{"formula": "hexagonal Zr2As", "sg": "P-62m", "xc": "r2SCAN", "Zr 4d orbital occupancy per atom": 3.2, "DOS-weighted average of E − E_F over occupied Zr 4d states [eV]": -2.29, "As 4s orbital occupancy per atom": 1.5, "DOS-weighted average of E − E_F over occupied As 4s states [eV]": -12.21, "As 4p orbital occupancy per atom": 3.7, "DOS-weighted average of E − E_F over occupied As 4p states [eV]": -4.43}
{"formula": "orthorhombic Ti3SnC", "sg": "Cmcm", "xc": "r2SCAN", "C 2p orbital occupancy per atom": 3.4, "DOS-weighted average of E − E_F over occupied C 2p states [eV]": -3.60}
{"formula": "orthorhombic ScZr2Al", "sg": "Cmcm", "xc": "r2SCAN", "Sc 3d orbital occupancy per atom": 1.8, "DOS-weighted average of E − E_F over occupied Sc 3d states [eV]": -1.19, "Zr 4d orbital occupancy per atom": 3.2, "DOS-weighted average of E − E_F over occupied Zr 4d states [eV]": -1.29, "Al 3p orbital occupancy per atom": 2.5, "DOS-weighted average of E − E_F over occupied Al 3p states [eV]": -2.08}
{"formula": "CsV2SbO8", "sg": "P-3", "xc": "r2SCAN", "Cs 5p orbital occupancy per atom": 6.0, "occupied Cs 5p band centre relative to the VBM [eV]": -5.24, "V 3d orbital occupancy per atom": 2.9, "occupied V 3d band centre relative to the VBM [eV]": -2.76, "Sb 5s orbital occupancy per atom": 0.6, "occupied Sb 5s band centre relative to the VBM [eV]": -7.82}
{"formula": "tetragonal NiRhPdPt", "sg": "I-4m2", "xc": "r2SCAN", "Ni 3d orbital occupancy per atom": 8.7, "DOS-weighted average of E − E_F over occupied Ni 3d states [eV]": -1.93, "Rh 4d orbital occupancy per atom": 8.2, "DOS-weighted average of E − E_F over occupied Rh 4d states [eV]": -2.66, "Pd 4d orbital occupancy per atom": 9.2, "DOS-weighted average of E − E_F over occupied Pd 4d states [eV]": -3.33}
{"formula": "hexagonal Mg2Ni3Ga", "sg": "P63/mmc", "xc": "r2SCAN", "Ni 3d orbital occupancy per atom": 9.0, "DOS-weighted average of E − E_F over occupied Ni 3d states [eV]": -1.77, "Ga 4s orbital occupancy per atom": 1.5, "DOS-weighted average of E − E_F over occupied Ga 4s states [eV]": -7.12, "Ga 4p orbital occupancy per atom": 2.9, "DOS-weighted average of E − E_F over occupied Ga 4p states [eV]": -3.72}
{"formula": "hexagonal Er3CuSiS7", "sg": "P63", "xc": "r2SCAN", "Er 5d orbital occupancy per atom": 1.8, "Cu 3d orbital occupancy per atom": 9.7, "occupied Cu 3d band centre relative to the VBM [eV]": -1.84, "Si 3p orbital occupancy per atom": 2.2, "S 3p orbital occupancy per atom": 4.7, "occupied S 3p band centre relative to the VBM [eV]": -2.88}
{"formula": "tetragonal MnPd6Ge", "sg": "P4/mmm", "xc": "r2SCAN", "Ge 4p orbital occupancy per atom": 2.5, "DOS-weighted average of E − E_F over occupied Ge 4p states [eV]": -4.42}
{"formula": "Co6NiPt5", "sg": "Immm", "xc": "r2SCAN", "Co 3d orbital occupancy per atom": 7.6, "DOS-weighted average of E − E_F over occupied Co 3d states [eV]": -2.77, "Ni 3d orbital occupancy per atom": 8.8, "DOS-weighted average of E − E_F over occupied Ni 3d states [eV]": -2.12, "Pt 5d orbital occupancy per atom": 9.0, "DOS-weighted average of E − E_F over occupied Pt 5d states [eV]": -3.88}
{"formula": "SmHP4O12", "sg": "P-1", "xc": "r2SCAN", "O 2p orbital occupancy per atom": 5.0, "occupied O 2p band centre relative to the VBM [eV]": -2.66}
{"formula": "RbUWO6", "sg": "Imma", "xc": "r²SCAN+U", "Rb 4p orbital occupancy per atom": 6.0, "occupied Rb 4p band centre relative to the VBM [eV]": -10.42, "U 6d orbital occupancy per atom": 1.6, "occupied U 6d band centre relative to the VBM [eV]": -3.94, "U 5f orbital occupancy per atom": 2.5, "occupied U 5f band centre relative to the VBM [eV]": -1.50}
{"formula": "monoclinic La2RuGe2", "sg": "C2/m", "xc": "r2SCAN", "Ge 4s orbital occupancy per atom": 1.4, "DOS-weighted average of E − E_F over occupied Ge 4s states [eV]": -8.42, "Ge 4p orbital occupancy per atom": 2.7, "DOS-weighted average of E − E_F over occupied Ge 4p states [eV]": -2.44}
{"formula": "tetragonal Cs3Sr2I2Cl5", "sg": "I4/mmm", "xc": "r²SCAN+rVV10", "Cs 5p orbital occupancy per atom": 6.0, "occupied Cs 5p band centre relative to the VBM [eV]": -6.96, "I 5p orbital occupancy per atom": 5.7, "occupied I 5p band centre relative to the VBM [eV]": -0.36, "Cl 3p orbital occupancy per atom": 5.8, "occupied Cl 3p band centre relative to the VBM [eV]": -1.96}
{"formula": "ZrCo5Ga7", "sg": "Imm2", "xc": "r2SCAN", "Zr 4d orbital occupancy per atom": 3.1, "DOS-weighted average of E − E_F over occupied Zr 4d states [eV]": -2.59, "Co 3d orbital occupancy per atom": 7.8, "DOS-weighted average of E − E_F over occupied Co 3d states [eV]": -2.39, "Ga 4s orbital occupancy per atom": 1.1, "DOS-weighted average of E − E_F over occupied Ga 4s states [eV]": -7.14}
{"formula": "tetragonal Cu4Au3Ge", "sg": "P4/mmm", "xc": "r2SCAN", "Cu 3d orbital occupancy per atom": 9.8, "DOS-weighted average of E − E_F over occupied Cu 3d states [eV]": -2.83, "Au 5d orbital occupancy per atom": 9.7, "DOS-weighted average of E − E_F over occupied Au 5d states [eV]": -4.82, "Ge 4s orbital occupancy per atom": 1.7, "DOS-weighted average of E − E_F over occupied Ge 4s states [eV]": -8.50}
{"formula": "Nb10Si7", "sg": "P-31m", "xc": "r2SCAN", "Nb 4d orbital occupancy per atom": 4.4, "DOS-weighted average of E − E_F over occupied Nb 4d states [eV]": -2.73, "Si 3p orbital occupancy per atom": 2.8, "DOS-weighted average of E − E_F over occupied Si 3p states [eV]": -3.68}
{"formula": "Y2CuZn3Ga4", "sg": "P-4m2", "xc": "r2SCAN", "Ga 4s orbital occupancy per atom": 1.3, "DOS-weighted average of E − E_F over occupied Ga 4s states [eV]": -6.80, "Ga 4p orbital occupancy per atom": 2.8, "DOS-weighted average of E − E_F over occupied Ga 4p states [eV]": -3.08}
{"formula": "EuB6", "sg": "Pm-3m", "xc": "r2SCAN", "Eu 5d orbital occupancy per atom": 1.2, "DOS-weighted average of E − E_F over occupied Eu 5d states [eV]": -5.24, "Eu 4f orbital occupancy per atom": 6.8, "DOS-weighted average of E − E_F over occupied Eu 4f states [eV]": -0.28, "B 2p orbital occupancy per atom": 2.4, "DOS-weighted average of E − E_F over occupied B 2p states [eV]": -4.97}
{"formula": "monoclinic Ta2Cr4Al3C3", "sg": "C2/c", "xc": "r2SCAN", "Ta 5d orbital occupancy per atom": 3.8, "DOS-weighted average of E − E_F over occupied Ta 5d states [eV]": -3.45, "Cr 3d orbital occupancy per atom": 5.1, "DOS-weighted average of E − E_F over occupied Cr 3d states [eV]": -2.69, "Al 3p orbital occupancy per atom": 2.4, "DOS-weighted average of E − E_F over occupied Al 3p states [eV]": -3.94}
{"formula": "orthorhombic Sc6Au5Sn", "sg": "Immm", "xc": "r2SCAN", "Sc 3d orbital occupancy per atom": 1.9, "DOS-weighted average of E − E_F over occupied Sc 3d states [eV]": -2.42, "Au 5d orbital occupancy per atom": 9.6, "DOS-weighted average of E − E_F over occupied Au 5d states [eV]": -5.22, "Sn 5s orbital occupancy per atom": 1.5, "DOS-weighted average of E − E_F over occupied Sn 5s states [eV]": -8.03}
{"formula": "triclinic NaFe2I2Br6", "sg": "P-1", "xc": "r²SCAN+U+rVV10", "Fe 3d orbital occupancy per atom": 6.0, "occupied Fe 3d band centre relative to the VBM [eV]": -5.72, "I 5p orbital occupancy per atom": 5.1, "occupied I 5p band centre relative to the VBM [eV]": -1.75, "Br 4p orbital occupancy per atom": 5.5, "occupied Br 4p band centre relative to the VBM [eV]": -1.75}
{"formula": "trigonal AcAuSbH", "sg": "P3m1", "xc": "r2SCAN", "Sb 5s orbital occupancy per atom": 1.5, "occupied Sb 5s band centre relative to the VBM [eV]": -9.88, "Sb 5p orbital occupancy per atom": 3.7, "occupied Sb 5p band centre relative to the VBM [eV]": -3.04, "H 1s orbital occupancy per atom": 1.1, "occupied H 1s band centre relative to the VBM [eV]": -5.41}
{"formula": "hexagonal Ca2PtZn3", "sg": "P63/mmc", "xc": "r2SCAN", "Pt 5d orbital occupancy per atom": 9.4, "DOS-weighted average of E − E_F over occupied Pt 5d states [eV]": -3.28, "Zn 3d orbital occupancy per atom": 10, "DOS-weighted average of E − E_F over occupied Zn 3d states [eV]": -7.34}
{"formula": "tetragonal LaPd2SbAs", "sg": "P4/nmm", "xc": "r2SCAN", "La 5d orbital occupancy per atom": 2.1, "DOS-weighted average of E − E_F over occupied La 5d states [eV]": -2.66, "La 4f orbital occupancy per atom": 0.2, "DOS-weighted average of E − E_F over occupied La 4f states [eV]": -1.86, "Pd 4d orbital occupancy per atom": 9.3, "DOS-weighted average of E − E_F over occupied Pd 4d states [eV]": -3.58}